First-principles data

HISS gives tungsten in an interstitial position in m-HfO₂ (spin magnetic moments of 1 and 0 μB in charge states +3 and +2, respectively) a generalised configuration coordinate offset ΔQ between the +3 and +2 charge states of 2.60 amu^½ Å and a maximum ionic displacement between the +3 and +2 charge states of 0.10 Å.
ωB97X-D3(BJ) gives the transition state of the gas-phase silylation Pt(CH3)2(cod) + SiHCl3 → Pt(SiCl3)(CH3)(cod) + CH4 (singlet path, step 1 of 2; cod: 1,5-cyclooctadiene) a r(H–C) for the bond made in the reaction of 2.75 Å and a Mayer bond order for the hydrogen–carbon bond established in the course of the reaction of 0.00.
RPBE//r2SCAN+rVV10 gives the reaction WF5* → WF4* + F* (further dissociation; following WF6 → WF5* + F*; the grafted W is bonded to two O of the surface) on uncovered monoclinic ZrO₂(-111) (1.33 nm² surface cell) (remark: not checked against measurements) an E_rxn of -0.07 eV and a reaction energy to the product, at the best site found of -0.95 eV.
r2SCAN with HSE06 band edges gives gold on the magnesium site in ordered Mg₀.₁₂₅Zn₀.₈₇₅Se [F-43m] (chemically ordered alloy, growth conditions giving the lowest formation energy, Δμ(Au) = 0 eV, Δμ(Mg) = -2.68 eV with respect to elemental Au and Mg) (remark: the defect may not keep this charge in a larger cell; not checked against measurements) a formation energy (charge +2, Fermi level at VBM) of 1.60 eV.
LAK on r2SCAN geometries predicts that a Ga atom (bonded to 5 O; to 4 O without the defect; 2.12 Å from the defect) at an O vacancy (charge +2; the missing O was bonded to 1 In and 2 Ga; nearest metals Ga at 1.9 Å, Ga at 2.1 Å, In at 2.4 Å, In at 3.4 Å and In at 3.6 Å) in amorphous oxide of In and Ga in the atomic ratio 1:1 (remark: such values missed their lab check; a learned potential made the glass) has a ⁷¹Ga C_Q of -21.4 MHz.
HSE gives silver in an interstitial position in β-Si₃N₄ [P6₃/m] (charge 0, spin 1/2, about C3h symmetry, nucleus: Si with 4 N at 1.72 to 1.77 Å, 2.71 Å from the atom with the most spin, mean of 3 alike) (remark: the isotropic part lacks core polarization) a ²⁹Si isotropic hyperfine coupling constant of 3.87 MHz and an anisotropic ²⁹Si hyperfine constant b (A∥ = a + 2b) of -1.01 MHz.
optB88-vdW//rev-vdW-DF2 predicts that CoCl₂* → CoCl* + Cl* on Si-terminated CoSi₂(111) with 9.0 Cl nm⁻² preadsorbed (surface cell area 1.12 nm²) (remark: the same calculation in rev-vdW-DF2 missed its lab check on clean surfaces' barriers; the saddle has no imaginary mode on a rigid slab; the surface itself rearranges; the layer rearranges into a higher form than its reference, and a lower one may exist; may include a further rebuilding of the surface; the saddle is mainly another motion than the bond's breaking) has an E_TS(covered) − E_TS(clean), both relative to the gas phase of 2.87 eV.
HSE predicts that rhenium on the indium site in ordered In₀.₅Al₀.₅P [P-4m2] (remark: spin-orbit coupling matters here, and is left out; less sure for a partly filled d or f shell; a charge may not be stable) has a transition level ε(+2/+1) measured from the VBM of 0.13 eV and a transition level ε(+2/+1) measured down from the CBM of 2.13 eV.
TASK on r2SCAN geometries predicts that InGaZnO4 (R3m) with Ce on 11.1% of the In sites (1.4×10²¹ cm⁻³) (crystal with Ga and Zn in separate layers, periodic array of neutral dopants, at the undoped r2SCAN lattice, no spin-orbit coupling) (remark: the same calculation in HSE06 missed its lab check; dopant states pin the Fermi level, so the carrier count is an estimate) has a Moss–Burstein shift from rigid-band filling of the pure host to the same electron concentration of 0.660 eV, an optical mass for the same number of electrons added to the frozen bands of the undoped host of 0.360 m_0 and an unscreened plasma energy of the undoped host in the rigid-band approximation at the same electron concentration of 1.27 eV.
r²SCAN gives an O atom (bonded to 1 In and 2 Ga; 3.03 Å from the defect) at an O vacancy (charge 0; the missing O was bonded to 3 Ga; nearest metals Ga at 1.4 Å, Ga at 1.7 Å, Ga at 2.4 Å, Ga at 3.5 Å and In at 3.6 Å) in amorphous multicomponent oxide with In, Ga and Zn cations in a mole ratio of 1:4:1 (remark: such values missed their lab check; a learned potential made the glass) a ¹⁷O quadrupole coupling C_Q (eQV_zz/h) of 5.30 MHz and a η (EFG) of 0.51.
r2SCAN ΔSCF predicts that a lithium–scandium defect pair (Li_Al–Sc_Al) in 2H-AlN (charge -2, atom: Li with 4 N at 2.00 to 2.06 Å, part of the defect) (remark: such values missed their lab check, which had only other elements) has a ΔE_B(Li 1s) relative to Li_Al (q = -2) of 0.07 eV, an initial-state contribution to the Li 1s core-level shift relative to substitutional Li on the Al site in charge state -2 of 0.11 eV and a Li 1s XPS shift due to final-state effects (referenced to lithium substituting for aluminum in the -2 charge state) of -0.04 eV.
RPBE//rev-vdW-DF2 predicts that IrH(PF₃)₄* dissociation into IrH(PF₃)₃* and PF₃* on O-precovered Ir(111) (5.0 O/nm²) (surface cell area 1.61 nm²) (remark: any barrier to entering the layer is left out; the saddle is mainly another motion than the bond's breaking) has a TS energy vs. gas-phase reactant of 2.47 eV.
HSE06 on r2SCAN geometries gives an excess W atom in non-crystalline HfO₂ (charge state +3, E_F at midgap, averaged over the lowest-energy site of each cell) (remark: not checked against measurements; a learned potential made the glass) a solution energy relative to a free W atom of -6.07 eV.
rev-vdW-DF2 predicts that the band of the antisymmetric Ru-O stretch of O bonded to Al and three Ru (one mode per cell) at the reacting site after the step AlMe3 → AlMe2* + Me* on ruthenium(0001) carrying a quarter monolayer of oxygen in hcp hollows, (2×2) (cell area 1.0 nm²) (remark: not checked against measurements; the product may have lower forms) has an infrared intensity per cell for polarization perpendicular to the surface of 0.1 km/mol.
optB88-vdW//rev-vdW-DF2 gives the reaction Ni(CH2CHCH2)(Cp)* → Ni(cyclo[CCHCHCHCH])(CH2CHCH2)* + H* on Ni/Si-terminated NiSi(111) precovered with 2.6 N(CH3)2 per nm² (surface cell area 1.16 nm²) (remark: the same calculation in rev-vdW-DF2 missed its lab check on clean surfaces' barriers; the barrier may be too high, as the path starts above the reactants' lowest state; the layer rearranges into a higher form than its reference, and a lower one may exist; it binds differently on the clean surface) an E_TS(covered) − E_TS(clean), both relative to the gas phase of 0.65 eV.
r2SCAN ΔSCF on r2SCAN+rVV10 geometries gives a C atom (in CH4GaO; bonded to 3 H and Ga) of the adsorbed product of the step O-GaMe2* + H2O → O-GaMe(OH)* + CH4 (earlier: GaMe3 binds at O-H and loses Me as CH4) on hydroxylated bixbyite In₂O₃(111) substrate with 3.4 × 10¹⁴ bridging OH groups/cm² (at a coverage of 0.56/nm²) (remark: not checked against measurements; the product may have lower forms) a C 1s core-level shift relative to C bonded to 3 H and Ga in gas-phase GaMe3 of -1.15 eV, an initial-state component of the C 1s core-level binding energy shift, referenced to C bonded to 3 H and Ga in isolated gas-phase GaMe3 of -0.21 eV and a ΔBE_final(C 1s) vs. gas-phase GaMe3, C with 3 H and Ga neighbours of -0.94 eV.